Calculated properties

Sn4SSe3 [R-3m, rhombohedral], -2.4% [1-100] uniaxial strain by r²SCAN => lowest optical phonon at the zone centre (negative if imaginary) -59.53 cm⁻¹
SrMnRhP2 [I-4m2, tetragonal] by PBEsol => lowest optical phonon at the zone centre (negative if imaginary) 110.2 cm⁻¹
Na6Ga2As3P [Cm, monoclinic] by r²SCAN => lowest optical phonon at the zone centre (negative if imaginary) 43.51 cm⁻¹, mean electronic relative permittivity 7.271, long-wavelength refractive index (mean over directions) 2.696
TaIr2Ga [P4/mmm, tetragonal] by PBEsol => lowest optical phonon at the zone centre (negative if imaginary) 94.15 cm⁻¹, resistivity from phonons at 300 K (in the basal plane) 8.413 μΩ cm, resistivity from phonons at 300 K (along c) 7.803 μΩ cm, electron-phonon coupling constant λ 0.431, electrons' mean free path at 300 K 16.62 nm
SnPtO4 [I4_1md, tetragonal] by r²SCAN => lowest optical phonon at the zone centre (negative if imaginary) 49.49 cm⁻¹
VPd [P4/mmm, tetragonal] by LDA => lowest optical phonon at the zone centre (negative if imaginary) 172.3 cm⁻¹
Al4PAsSb2 [P-4m2, tetragonal] by r²SCAN => lowest optical phonon at the zone centre (negative if imaginary) 65.62 cm⁻¹
Na2LiTaS4 [P-42m, tetragonal] by PBEsol => lowest optical phonon at the zone centre (negative if imaginary) 40.99 cm⁻¹, mean electronic relative permittivity 2.520, long-wavelength refractive index (mean over directions) 1.588, birefringence (extraordinary less ordinary index) 0.092
ZrRu3C [Pm-3m, cubic] by PBEsol => lowest optical phonon at the zone centre (negative if imaginary) 164.4 cm⁻¹, electron-phonon coupling constant λ 0.184, electrons' mean free path at 300 K 21.19 nm
HfZrTa2Si2 [I4mm, tetragonal] by r²SCAN => lowest optical phonon at the zone centre (negative if imaginary) 110.8 cm⁻¹
NaAgH3 [I4/mmm] by PBEsol => lowest optical phonon at the zone centre (negative if imaginary) 135.7 cm⁻¹
LiInTe2 [P-3m1, trigonal] by LDA => lowest optical phonon at the zone centre (negative if imaginary) 89.51 cm⁻¹